a-Al2O3 with a surface OH coverage of 7.2 per nm², Mo(CO)6 adsorbed on a full inhibitor layer of butylamine (bound by BuNH2 + OH* → C4H10N* + H2O; 3.6 per nm²), A = 1.11 nm² per cell; r2SCAN+rVV10 (remark: one patch of a glass that a learned potential made; the slab has a lower form); shortest distance from the molecule's O to an inhibitor's H: 2.35 Å; height of the precursor's Mo above the undisturbed layer's top heavy atom: -0.6 Å; net Bader charge of the adsorbed molecule: -0.05 e
Cu2O(100) slab with 5.6 bridge-bonded OH per nm² (native Cu oxide model), tricarbonyl(trimethylenemethane)ruthenium adsorbed on a full inhibitor layer of aniline (bound by aniline + OH* → C6H6N* + H2O; 4.2 per nm²), less one molecule per cell,, A = 1.43 nm² per cell; r2SCAN+rVV10; shortest distance from the molecule's O to an inhibitor's H: 2.12 Å; height of the precursor's Ru above the undisturbed layer's top heavy atom: -0.2 Å; net Bader charge of the adsorbed molecule: -0.06 e